DFT results

Co$_{2}$NbB$_{2}$ (Cmc2$_{1}$, No. 36); BLYP; DOS within ~0.2 eV of E$_{F}$ 0.739 states/eV per atom